DFT results

## Hf3Si3N8 (C2), -0.5% biaxial strain in the (001) plane
r2SCAN results
first-shell Si bond distance (max.): 1.853 angstrom

## orthorhombic tridymite (SiO2) (C2221), -1% uniaxial strain along [100]
PBEsol results
first-shell Si bond distance (max.): 1.621 angstrom
mean lateral strain ε_lat: -0.173 %

## FeCoSi (Pnma), at 2.5 GPa
PBEsol results
first-shell Si bond distance (max.): 2.545 angstrom

## Ca₃SiO (Imma), (010) in-plane biaxial strain of -1.5%
r2SCAN results
first-shell Si bond distance (max.): 3.499 angstrom
(010) out-of-plane strain: 0.649 %

## TaSi₂ (C2/m), uniaxially strained by -3% along [001]
r2SCAN results
first-shell Si bond distance (max.): 2.815 angstrom
mean lateral strain ε_lat: 0.493 %

## IrCo₂RuSi₄ (Pmmm), P = 15 GPa
r2SCAN results
first-shell Si bond distance (max.): 2.660 angstrom
change in cell volume: -5.091 %

## SnSiGeO₆ (P1), (010) in-plane biaxial strain of +2.4%
r2SCAN results
first-shell Si bond distance (max.): 1.636 angstrom
(010) out-of-plane strain: -2.369 %

## Ge₃Si (C2/m), uniaxially strained by +1.5% along [100]
r2SCAN results
first-shell Si bond distance (max.): 2.425 angstrom

## Ag₂HgSiS₄ (Pmn2₁), (001) in-plane biaxial strain of -4.5%
HSE06 results
first-shell Si bond distance (max.): 2.118 angstrom
(001) out-of-plane strain: 3.989 %

## orthorhombic MnCoSi (Pnma), uniaxially strained by -1% along [010]
r2SCAN results
first-shell Si bond distance (max.): 2.563 angstrom
mean lateral strain ε_lat: 0.277 %

## LaPdSi₂ (Cmcm), (001) in-plane biaxial strain of +1.5%
r2SCAN results
first-shell Si bond distance (max.): 2.503 angstrom
(001) out-of-plane strain: -1.301 %

## Pd₂Pt₆Si (Immm), uniaxially strained by -1% along [010]
r2SCAN results
first-shell Si bond distance (max.): 2.733 angstrom
mean lateral strain ε_lat: 0.376 %

## C₃H₆Cl₆Si₃ (P1̄), P = 1 GPa
r2SCAN+D3(BJ) results
first-shell Si bond distance (max.): 2.063 angstrom
change in cell volume: -8.337 %

## orthorhombic BeSiN₂ (Pna2₁), (010) in-plane biaxial strain of -0.5%
HSE06 results
first-shell Si bond distance (max.): 1.742 angstrom
(010) out-of-plane strain: 0.220 %

## IrSiP (Pmn2₁)
r2SCAN results
first-shell Si bond distance (max.): 2.460 angstrom

## Co₂SiGe (Cm), uniaxially strained by +0.8% along [001]
r2SCAN results
first-shell Si bond distance (max.): 2.828 angstrom
mean lateral strain ε_lat: -0.249 %

## HP1-SiS2 (P21/c), -1.2% uniaxial strain along [001]
HSE06+D3 results
first-shell Si bond distance (max.): 2.131 angstrom
mean lateral strain ε_lat: 0.326 %

## Si₂H₄O₂SSe (Pc), P = 1 GPa
HSE06+D3 results
first-shell Si bond distance (max.): 1.472 angstrom
change in cell volume: -7.236 %

## Fe₂Co₄Si₃Ge (Pmm2)
PBEsol results
first-shell Si bond distance (max.): 2.551 angstrom

## orthorhombic SiSe₂, (001) in-plane biaxial strain of +3%
r2SCAN+D3(BJ) results
first-shell Si bond distance (max.): 2.282 angstrom
(001) out-of-plane strain: -0.089 %

## Co₃RuNi₄Si₄ (P1̄), (100) in-plane biaxial strain of +1%
r2SCAN results
first-shell Si bond distance (max.): 2.881 angstrom
(100) out-of-plane strain: -0.873 %

## SnGe4Si7 (Cm), -2% biaxial strain in the (010) plane
PBEsol results
first-shell Si bond distance (max.): 2.521 angstrom
(010) out-of-plane strain: 1.145 %

## Sc₂MnCuSi₄ (Amm2), (001) in-plane biaxial strain of -1.2%
r2SCAN results
first-shell Si bond distance (max.): 3.088 angstrom
(001) out-of-plane strain: 0.732 %

## VCoSi (Pnma), (010) in-plane biaxial strain of +3%
r2SCAN results
first-shell Si bond distance (max.): 2.549 angstrom
(010) out-of-plane strain: -3.370 %

## Ag2ZnSiO4 (Pc), -1.6% biaxial strain in the (001) plane
r2SCAN results
first-shell Si bond distance (max.): 1.640 angstrom
(001) out-of-plane strain: 2.002 %

## Mg8Pd2Ag4SnSi (C2/m), at 6 GPa
r2SCAN results
first-shell Si bond distance (max.): 2.840 angstrom
change in cell volume: -6.794 %

## Ge₆Si₅C₃ (Cm), P = 8 GPa
r2SCAN results
first-shell Si bond distance (max.): 2.304 angstrom
change in cell volume: -6.058 %

## Cu₂CdSiTe₄ (Ama2)
HSE06 results
first-shell Si bond distance (max.): 2.555 angstrom

## Ir2Ni2Ge3Si (Pm), +3% biaxial strain in the (010) plane
r2SCAN results
first-shell Si bond distance (max.): 2.525 angstrom
(010) out-of-plane strain: -3.959 %

## thortveitite (Sc2Si2O7) (C2/m), at 10 GPa
HSE06 results
first-shell Si bond distance (max.): 1.616 angstrom
change in cell volume: -5.225 %

## Sn₄GeSi₃ (Cm), (001) in-plane biaxial strain of +1.6%
r2SCAN results
first-shell Si bond distance (max.): 2.698 angstrom
(001) out-of-plane strain: -1.139 %

## Ag₄Cd₂SiGeS₈ (Pm), (001) in-plane biaxial strain of +2%
HSE06 results
first-shell Si bond distance (max.): 2.149 angstrom
(001) out-of-plane strain: -2.172 %